Computed values

Task: estimate the ωB97M-V//r2SCAN+rVV10 result for the reaction Ga* + 3 F* + 2 SiCl4(g) → Ga vacancy + GaFCl2(g) + 2 SiFCl3(g) at a top Ga atom (originally bonded to 5 F) on GaF3 in amorphous form (1.39 nm² slab cell) (remark: r2SCAN+rVV10 missed its lab check on which materials etch; one site of one small amorphous model).
Answer: overall reaction energy per atom removed 1.12 eV

Task: estimate the transition-state theory on r2SCAN+rVV10 result for the reaction O-H* + SiH3Cl → O-SiH3* + HCl on amorphous Al2O3 surface with an OH density of 7.2 nm⁻² (1.11 nm² slab cell, gas phase at 10 Pa) (remark: this method missed its lab check on sticking probabilities; a higher saddle may lie on the way; includes a surface proton's move; one patch of a glass that a learned potential made; other bonds change too; the saddle may be that of another motion; the slab has a lower form).
Answer: log10 of the net rate per site in s⁻¹, ignoring competing reactions (150 °C) 3.3, log10 of the net rate per site in s⁻¹, ignoring competing reactions (250 °C) 2.6, log10 of the net rate per site in s⁻¹, ignoring competing reactions (350 °C) 2.2 and log10 of the net rate per site in s⁻¹, ignoring competing reactions (450 °C) 1.9

Task: estimate the HISS result for a P dopant on a N site (P_N) in β-silicon nitride (3-fold Si-coordinated N site, mean distance 1.74 Å, total magnetic moment 0 μB for q = 0 and 1 μB for q = -1) (remark: one charge is never the lowest (negative U); such values missed their lab check).
Answer: emission width at 0 K (hole capture at charge -1) 0.83 eV

Task: estimate the DFT (PBEsol) result for the symmetric Σ13 (431) [-111] tilt boundary in face-centered cubic silver (remark: not checked against measurements).
Answer: work of separation 1.77 J/m²

Task: estimate the rev-vdW-DF2 result for the reaction Ni(Me-amd)* → Ni* + Me-amd* on Si-terminated NiSi2(111) (Me-amd: N,N'-dimethylacetamidinate) (remark: this method missed its lab check; a much lower path may exist).
Answer: activation barrier from the adsorbed reactant 1.28 eV

Task: estimate the r2SCAN+rVV10 with PBEsol's Born charges and ε∞ result for Nb-substituted SrTiO3 perovskite (2 Nb replacing Ti, 1 Sr vacancy, 4-f.u. cell) (lowest-energy configuration found, zero stress, space group C2, pseudocubic axes a ≤ b ≤ c, single-domain response at 0 K and constant strain) (remark: this method missed its lab check; the cell is polar, so this may be a frozen ferroelectric's response; omits the quantum motion that keeps real SrTiO3 non-polar).
Answer: permittivity between fields of ±1 MV/cm (along a) 207, polarization induced by 1 MV/cm (along a) 18.26 μC/cm² and energy density stored at 1 MV/cm (along a) 6.04 J/cm³

Q: What does PBE0-D3(BJ)/SMD//B3LYP-D4 with no outer waters and a literature proton hydration energy give for the ionization equilibrium [Cd(OH)(H2O)5]⁺ ⇌ H⁺ + [Cd(OH)2(H2O)3] + H2O in aqueous media (remark: the same calculation in ωB97M-V/SMD missed its lab check; the method's mean absolute error on like measurements is 4.1 log units)?
A: The pKa at 25 °C is 11.0.

Q: What does DFT (r2SCAN) give for an O atom (bonded to 1 In, 1 Ga and 2 Zn; 3.86 Å from the defect) at interstitial H (charge +1; as a hydroxyl; nearest metals Ga at 2.4 Å, In at 2.7 Å, Ga at 2.8 Å, Zn at 2.9 Å and In at 3.5 Å) in amorphous InGaZnO4 with a low mass density of 5.53 g cm⁻³ (remark: such values missed their lab check; a learned potential made the glass)?
A: The quadrupole coupling C_Q of ¹⁷O is -1.77 MHz and the field-gradient asymmetry η is 0.58.

Q: What does scalar-relativistic ωB97M-V give for a neutral Fe atom interacting with a neutral Rh atom in vacuum (state: lowest found, energy reference: free atoms) (remark: not checked against measurements)?
A: The interaction energy (0.6 Å apart) is 1006.0 eV, the interaction energy (0.7 Å apart) is 543.0 eV, the interaction energy (0.8 Å apart) is 306.9 eV, the interaction energy (0.9 Å apart) is 180.2 eV, the interaction energy (1 Å apart) is 107.4 eV and the interaction energy (1.1 Å apart) is 63.95 eV.

Q: What does B2GP-PLYP-D3(BJ)//ωB97X-D3(BJ) give for the gas-phase dissociative ionization e⁻ + CuH(vtms) → Cu(vtms) + H⁺ + 2 e⁻ (vtms: vinyltrimethylsilane) (remark: not checked against measurements)?
A: The thermochemical threshold energy at 0 K is 17.13 eV.

Q: What does rev-vdW-DF2 give for the Si-terminated IrSi(011) surface with one Si atom at 2.7 Å depth replaced by Ag (indices refer to a cell with b < a < c) (remark: this method missed its lab check on pure metals)?
A: The substitution energy (Ag taken from solid Ag, Si returned to solid Si) is 3.56 eV.

Task: estimate the PBE0-D3(BJ) result for the gas-phase reaction BCl2(OEt) → BCl2(OH) + C2H4 (remark: not checked against measurements).
Answer: activation enthalpy at 298 K (one step) 246.3 kJ/mol and activation entropy at 298 K and 1 bar (one step) 9 J/(mol K)

Task: estimate the scalar-relativistic CCSD(T) result for a neutral F atom interacting with a neutral Ar atom in vacuum (lowest electronic state found, head-on collision, vs. center-of-mass energy) (remark: not checked against measurements).
Answer: distance of closest approach (at 1 eV) 1.850 Å, distance of closest approach (at 3 eV) 1.587 Å, distance of closest approach (at 10 eV) 1.275 Å, distance of closest approach (at 30 eV) 1.003 Å, distance of closest approach (at 100 eV) 0.765 Å and distance of closest approach (at 300 eV) 0.571 Å

Q: What does ωB97M-V/SMD//B3LYP-D4 give for the aqueous cleavage of the Si-O bond of Si(OH)2F-OSi(OH)3 (a cluster model of SiO2) by H3PO4 with H3O⁺ (3 further explicit waters, etchant at 1 mol/L, its parts already together, associative path) (remark: this method missed its lab check)?
A: The electronic energy of the reactant complex relative to the separated reactants is -73.8 kJ/mol, the electronic energy of the first transition state relative to the separated reactants (Si-O forms) is -37.8 kJ/mol, the electronic energy of the first intermediate relative to the separated reactants (adduct) is -55.1 kJ/mol, the electronic energy of the second transition state relative to the separated reactants (H transfer) is -17.9 kJ/mol, the electronic energy of the second intermediate relative to the separated reactants (adduct) is -28.0 kJ/mol and the electronic energy of the third transition state relative to the separated reactants (Si-O breaks) is -25.7 kJ/mol.

Q: What does rev-vdW-DF2 give for pseudomorphic Nb/Re(0001) (remark: the same calculation in r2SCAN+rVV10 missed its lab check on wetting; a layer relaxed to another structure in this method)?
A: The energy per atom to add monolayer 2 from the unstrained bulk metal is 0.25 eV and the energy per atom to add monolayer 3 from the unstrained bulk metal is 0.25 eV.

Q: What does hybrid DFT (HSE06) give for nitrogen substituting for oxygen in amorphous indium gallium zinc oxide (In:Ga:Zn = 2:2:1) (O site originally coordinated by Ga (1.79 Å) and two In (2.10 and 2.12 Å)) (remark: a learned potential made the glass; not checked against measurements, and a related check on crystals missed; one site in one model)?
A: The transition level above valence band (+1/-1) is 1.62 eV.

Task: estimate the hybrid DFT (HSE06) result for a Ga dangling bond (backed by two Sb and one O) with added H near the interface of Al2O3 on Ga-terminated GaSb(001) (0.0 Å into the GaSb from interface 1, its upper cation-terminated (001) face against Al2O3) (remark: one site in one model; a lower structure may be missing; not checked against measurements).
Answer: passivation reaction energy (negative if exothermic) exchanging atoms with H2 molecules (Fermi level at mid-gap of GaSb) -0.46 eV

Q: What does HSE06 ΔSCF on r2SCAN+rVV10 geometries give for a surface Hf atom (bonded to 6 O, and to Cl of the adsorbate; 1.4 Å below the adsorbate-free surface's top heavy atom; one of 3 alike) beside intact adsorbed TiCl4 on clean monoclinic HfO2(-111) slab (coverage 0.76 × 10¹⁴ cm⁻²) (remark: its lab check passed, but had no case like this; less sure for a transition metal in a compound)?
A: The core-level Hf 4f7/2 binding-energy shift (relative to the substrate's own line) is 0.16 eV.

Task: estimate the HSE06 on r2SCAN geometries result for Si-site Ti at the Si-core 30° partial (Shockley type, basal plane) in silicon carbide in No. 186 (4H polytype, Burgers vector 1/3⟨1-100⟩, line along ⟨11-20⟩, glide plane (0001), core structure: glide set, with its core atoms paired along the line, one defect per 12.3 Å of line) (remark: the same calculation in r2SCAN missed its lab check in Si).
Answer: binding energy to the dislocation (positive if they attract, charge 0) 0.63 eV

Q: What does transition-state theory with Eckart tunneling on PBE0-D3(BJ)//ωB97X-D3(BJ) give for MoCl4 + N2O → MoOCl4 + N2 (O transfer, gas phase) (remark: the same calculation in ωB97M-V missed its lab check on rates; spin-contaminated; needs a change of spin, so may be far slower)?
A: The log10 of the rate constant in cm³ molecule⁻¹ s⁻¹ (100 °C, singlet path, high-pressure limit) is -32.5, the log10 of the rate constant in cm³ molecule⁻¹ s⁻¹ (200 °C, singlet path, high-pressure limit) is -28.5, the log10 of the rate constant in cm³ molecule⁻¹ s⁻¹ (300 °C, singlet path, high-pressure limit) is -25.9 and the log10 of the rate constant in cm³ molecule⁻¹ s⁻¹ (400 °C, singlet path, high-pressure limit) is -23.9.

Task: estimate the DFT (LDA) result for P42/nmc Sr:HfO2 (6.25% Sr on the cation sublattice, 3.12% compensating V_O on the O sublattice, dopants filling adjacent (010) cation planes in sequence, indexed in the polar-phase cell) (Hf30Sr2O62 cell at its equilibrium lattice parameters) (remark: the same calculation in r2SCAN+rVV10 missed its lab check; the tetragonal cell is distorted, and is tetragonal only on average).
Answer: mean static permittivity (at fixed strain) 29.2, lowest principal static permittivity (at fixed strain) 24.2, middle principal static permittivity (at fixed strain) 26.0 and highest principal static permittivity (at fixed strain) 37.5

Q: What does PBE0-D3(BJ) give for the gas-phase reaction Si(OMe)3(SMe) → Si(OMe)3 + SMe (remark: not checked against measurements)?
A: The bond dissociation enthalpy at 298 K is 376.4 kJ/mol and the reaction entropy at 298 K and 1 bar is 171 J/(mol K).

Q: What does CCSD(T)//ωB97X-D3(BJ) give for the gas-phase ion-pair formation e⁻ + SnHMe3 → SnHMe2⁺ + CH3⁻ + e⁻ (remark: not checked against measurements)?
A: The thermochemical threshold energy at 0 K is 9.64 eV.

Task: estimate the DFT (r2SCAN) result for a Sn dopant on a Si site (Sn_Si) in titanium disilicide in No. 70 (remark: not checked against measurements).
Answer: solution energy (against bulk Sn and bulk Si) 1.30 eV